DFT results

C_O–Si_Zr in monoclinic zirconium dioxide (charge -1, spin 1/2, on the O site with 4 Zr at a mean 2.21 Å, about C1 symmetry, nucleus: Zr with 6 O at 2.04 to 2.30 Å and 1 C at 2.38 Å, 2.38 Å from the atom with the most spin) was studied in HSE (remark: this charge is never the stable one; the isotropic part is numerically unsure by about 3 MHz; the isotropic part lacks core polarization), where its smallest-magnitude principal value of the ⁹¹Zr hyperfine tensor equals -51.0 MHz, its ⁹¹Zr principal hyperfine coupling constant of intermediate magnitude equals -52.8 MHz and its largest-magnitude principal value of the ⁹¹Zr hyperfine tensor equals -84.9 MHz.

Within HSE, Y_Hf–H_i in ordered Hf0.5Zr0.5O2 (space group #7) (polar orthorhombic phase, Hf and Zr in alternate (001) planes, charge -1, spin 1/2, about C1 symmetry, nucleus: Zr with 7 O at 2.10 to 2.30 Å and 1 H at 2.57 Å, with the most spin) (remark: hardly checked against measurements for such a metal; this charge is never the stable one; much of the isotropic part may be the PAW potential's error; the isotropic part is numerically unsure by about 3 MHz; the orbital term is left out, and may be large; the isotropic part lacks core polarization) is found to have a smallest-magnitude principal value of the ⁹¹Zr hyperfine tensor of -2.80 MHz, a ⁹¹Zr principal hyperfine coupling constant of intermediate magnitude of 48.2 MHz and a largest-magnitude principal value of the ⁹¹Zr hyperfine tensor of 49.1 MHz.

Y_Al–Zr_Al in alpha-aluminum oxide (space group #167) (charge 0, spin 1/2, about C3 symmetry, nucleus: Zr with 6 O at 2.05 to 2.16 Å, part of the defect and with the most spin) was studied in HSE (remark: hardly checked against measurements for such a metal; much of the isotropic part may be the PAW potential's error; the isotropic part is numerically unsure by about 3 MHz; the orbital term is left out, and may be large; the isotropic part lacks core polarization), where its smallest-magnitude principal value of the ⁹¹Zr hyperfine tensor equals 22.7 MHz, its ⁹¹Zr principal hyperfine coupling constant of intermediate magnitude equals 73.0 MHz and its largest-magnitude principal value of the ⁹¹Zr hyperfine tensor equals 73.0 MHz.